DFT results

Q: What does r²SCAN give for a (100)-oriented cubic Nb$_{7}$Bi surface in Im$\bar{3}$m?
A: The γ$_{surf}$ is 2.01 J/m2.

Q: What does G0W0@r²SCAN, with spin-orbit coupling where it matters, at 300 K give for orthorhombic SiC in Pnnm (start: r²SCAN, carriers: holes)?
A: The p-type DOS effective mass m$_{d}$* at the G₀W₀ level is 1.80 mₑ.

Task: estimate the rev-vdW-DF2 result for tetragonal ZrCuBi in P4/nmm.
Answer: E$_{f}$ -0.06 eV atom⁻¹

Task: estimate the r²SCAN result for Ni5Al4Ge in R-3m.
Answer: computed band gap 0.00 eV

Task: estimate the r²SCAN+U result for the (101) surface of BaCu2GeO4 in I41/acd (remark: perhaps lowered by a distortion).
Answer: γ$_{surf}$ 0.42 J/m2

Q: What does r²SCAN give for cubic Al$_{3}$CrZr$_{24}$N$_{32}$ in Pm$\bar{3}$m?
A: The crystallographic density D$_{x}$ is 6.30 g cm⁻³, the energy above the convex hull of competing phases is 31 meV atom⁻¹, the E$_{coh}$ per atom is 6.85 eV atom⁻¹ and the total density of states (TDOS) at E$_{F}$ is 0.14 per eV per atom.

Q: What does HSE06 give for Be2SiON2 in I-4m2?
A: The volume per atom is 7.8 Å³/atom.

Task: estimate the r²SCAN+U result for monoclinic NiGeO$_{3}$ in C2/c.
Answer: computed band gap 2.66 eV

Q: What does r²SCAN+rVV10 give for tetragonal HfGaSb in P4/nmm?
A: The crystallographic density D$_{x}$ is 9.76 g cm⁻³, the energy above the convex hull of competing phases is 133 meV atom⁻¹, the E$_{coh}$ per atom is 4.58 eV atom⁻¹ and the total density of states (TDOS) at E$_{F}$ is 0.69 per eV per atom.

Q: What does r²SCAN give for rhombohedral Bi$_{4}$S in R$\bar{3}$m?
A: The E$_{f}$ is 0.14 eV atom⁻¹.

Q: What does r²SCAN give for the (120) surface of Y4InAlSi4 in P4/m?
A: The γ$_{surf}$ is 1.11 J/m2.

Q: What does r²SCAN give for a (101)-oriented orthorhombic CeV$_{4}$O$_{12}$ surface in Pbcn?
A: The ionization potential is 8.62 eV.

Q: What does strained cells' stresses (r²SCAN+rVV10) give for orthorhombic BaSe$_{2}$ in C222$_{1}$ (temperature: 600, bands: hse06, carriers: electrons, doping: 19)?
A: The longitudinal modulus used as AMSET input is 52 GPa.

Q: What does r²SCAN, from the Fermi surface give for tetragonal Ta$_{2}$VB$_{2}$ in P4/mbm?
A: The average plasma frequency is 4.26 eV.

Task: estimate the HISS result for c-BN.
Answer: computed bandgap energy E$_{g}$ from HISS 6.65 eV and computed HISS minimum direct gap minus fundamental gap 4.93 eV
In experiments on it, the band gap is 6.4 eV (zincblende, 300 K, indirect).

Q: What does r²SCAN+U give for monoclinic Mg$_{2}$MnNb$_{2}$O$_{8}$ in C2/c?
A: The maximum local moment m$_{max}$ is 4.20 μ_B, the magnetization is 0.00 T and the E(lowest non-FM order) − E(FM) is -2 meV per magnetic atom.

Q: What does r²SCAN give for orthorhombic Ba$_{2}$Os$_{3}$IrB$_{3}$C in Pmm2?
A: The computed band gap is 0.00 eV.

Task: estimate the r²SCAN result for tetragonal TaO(AsO$_{4}$) in P4/n (remark: without LO-TO splitting).
Answer: highest optical phonon frequency at Γ 990 cm-1

Q: What does r²SCAN give for Ni2In3SnO8 in C2/m?
A: The shear modulus μ is 45 GPa and the Young's modulus (Y) is 123 GPa.

Task: estimate the HSE06 result for 2H-VS2 in P63/mmc (remark: the magnetic order is undecided).
Answer: magnetic moment 0.00 μ_B/atom

Q: What does r²SCAN+rVV10 give for Cs6Cd6Te11 in Pbam?
A: The E$_{f}$ is -0.86 eV atom⁻¹.

Q: What does r²SCAN give for orthorhombic MgGa$_{4}$Se$_{7}$ in Imm2?
A: The E$_{f}$ is -0.80 eV atom⁻¹.

Task: estimate the r²SCAN result for monoclinic PtGe$_{2}$P$_{2}$ in P2$_{1}$/c.
Answer: crystallographic density D$_{x}$ 7.54 g cm⁻³, energy above the convex hull of competing phases 172 meV atom⁻¹, E$_{coh}$ per atom 4.35 eV atom⁻¹ and total density of states (TDOS) at E$_{F}$ 0.10 per eV per atom

Task: estimate the r²SCAN result for a (10$\bar{1}$2) slab of majindeite (Mg$_{2}$Mo$_{3}$O$_{8}$) (remark: may be polar).
Answer: γ$_{surf}$ 1.51 J/m2

Task: estimate the HSE06 result for Ruddlesden–Popper Ba$_{3}$Zr$_{2}$O$_{7}$.
Answer: computed band gap 4.71 eV

Q: What does r²SCAN, from the optical spectrum give for hexagonal Li$_{19}$Cu$_{2}$Zn$_{3}$Si$_{8}$ in P$\bar{6}$m2?
A: The conduction-electron plasma energy is 3.09 eV.

Task: estimate the r²SCAN result for the (310) surface of cubic perovskite SrNbO3 in Pm-3m.
Answer: γ$_{surf}$ 1.33 J/m2

Task: estimate the r²SCAN result for rhombohedral Sc$_{2}$SiS in R$\bar{3}$m.
Answer: magnetic moment 0.00 μ_B/atom

Q: What does r²SCAN give for orthorhombic NaCaLuZn$_{3}$O$_{6}$ in P2$_{1}$2$_{1}$2$_{1}$ (temperature: 300)?
A: The κ$_{L}$ along c at 300 K (r2SCAN-BTE) is 1.38 W/(m K).

Q: What does r²SCAN, from the optical spectrum give for cubic MgCuSn in F$\bar{4}$3m?
A: The conduction-electron plasma energy is 7.16 eV.

Q: What does r²SCAN+rVV10 give for orthorhombic Si$_{3}$Se$_{2}$S$_{4}$ in Fdd2?
A: The crystallographic density D$_{x}$ is 2.77 g cm⁻³, the energy above the convex hull of competing phases is 21 meV atom⁻¹ and the E$_{coh}$ per atom is 4.22 eV atom⁻¹.

Q: What does r²SCAN give for monoclinic Mg$_{4}$CrS$_{5}$ in Cc (remark: the magnetic order is undecided)?
A: The maximum local moment m$_{max}$ is 3.49 μ_B, the magnetization is 0.27 T and the E(lowest non-FM order) − E(FM) is 0.0 meV per magnetic atom.